Calculated properties

thortveitite-type scandium pyrogermanate, (100)-plane biaxial strain: +1.5% by DD-RSH-CAM -> computed min. direct gap 8.060 eV
Li7O2Cl3 (space group I4/mmm), under an applied pressure of 3 GPa by PET-OMat-S (machine-learned potential) -> volume 12.1 Å3/atom
Ni5AuSn6 (space group R-3) by r2SCAN+rVV10+SOC -> computed Eg 0.00 eV
Sr3SeTe2 (space group P-3m1) by r2SCAN meta-GGA -> ρ 4.670 g/cm3, mean nearest-neighbour (NN) spacing 3.262 Å, lattice constant a 4.638 Å, c-axis lattice parameter 11.39 Å, avg. NN distance at the Sr site (6 neighbors) 3.284 Å